Computed values

We ran PET-OMAD-S (machine-learned potential) on W2GeP (space group Cmm2, No. 35) and found that its volume is 14 Å3/atom.
When TaLaBa2O6 (space group I4/m, No. 87) is calculated with PET-OMAD-S (machine-learned potential), the volume is 16 Å3/atom.